{"compound": "Ba3Ti2MoO9", "space_group": "C2/m", "method": "r2SCAN+U shifted to the HSE06 gap", "RI at 589 nm (vibration direction 36° from a)": 3.12, "nb(589 nm)": 3.15, "refractive index (589 nm, 36° from c)": 3.39}
{"compound": "Tl3AgS2", "space_group": "C2/m", "method": "r2SCAN+rVV10 shifted to the HSE06 gap", "RI at 589 nm (vibration direction 23° from a)": 3.70, "nb(589 nm)": 3.78, "refractive index (589 nm, 56° from c)": 4.40}
{"compound": "ordered Cs0.25Li0.75Cl", "space_group": "Cmcm", "method": "r2SCAN shifted to the HSE06 gap", "RI at 589 nm (along a)": 1.67, "nb(589 nm)": 1.66, "refractive index nc at 589 nm": 1.67}
{"compound": "C6H9ClN4O5", "space_group": "P-1", "method": "r2SCAN+rVV10 shifted to the HSE06 gap", "refractive index at 589 nm for light polarized at 33° to b": 1.54, "refractive index (589 nm, 37° from c)": 1.79, "RI at 589 nm (vibration direction 50° from a)": 1.88}